First-principles data

According to DFT-PBEsol, a neutral missing O atom (VO) in β-CeZnPO (periodic cell with 32 atoms) has a density of states within about 0.4 eV of the Fermi level of 1.691 states/eV per atom, a spin polarisation near the Fermi level of 66.34 %, a net spin moment of the cell of 8.358 μB and a largest spin moment on one atom of 0.770 μB.
At the DFT-r2SCAN level, As at the In position (AsIn) in Cu3Au-type Pt3In (substituted fraction x = 1/8) shows a density of states within about 0.4 eV of the Fermi level of 0.614 states/eV per atom.
At the DFT-HSE06 level, a neutral Sc-on-Mg antisite (next to 1 Mg, 3 Sc and 12 Zn) in Mg3ScZn8 [P3m1] (36-atom cell) shows a density of states within about 0.4 eV of the Fermi level of 0.320 states/eV per atom.
At the BEEF-vdW level, Ta substituting for Cr in rock-salt CrN [Fm-3m] (1 in 16) (remark: not the ground state) shows a density of states within about 0.4 eV of the Fermi level of 0.800 states/eV per atom, a spin polarisation near the Fermi level of 53.74 % and a largest spin moment on one atom of 2.404 μB.
At the HSE12s level, orthorhombic Hf1 Nb11 [Cmmm] shows a density of states within about 0.4 eV of the Fermi level of 1.204 states/eV per atom.
According to BEEF-vdW, vanadium at the Mo position (next to 4 Mo and 4 Nb) in rhombohedral Mo4 Nb2 W1 [R3m] (substituted fraction x = 1/16) has a density of states within about 0.4 eV of the Fermi level of 0.560 states/eV per atom.
At the GAM level, rhombohedral Al3 Pt1 Ta2 [R-3m] shows a density of states within about 0.4 eV of the Fermi level of 0.474 states/eV per atom.
At the DFT (LDA) level, a neutral missing Co atom (VCo) (14-fold site) in monoclinic Co6 Cu1 Ti5 [C2/m] (periodic cell with 24 atoms) shows a density of states within about 0.4 eV of the Fermi level of 0.884 states/eV per atom.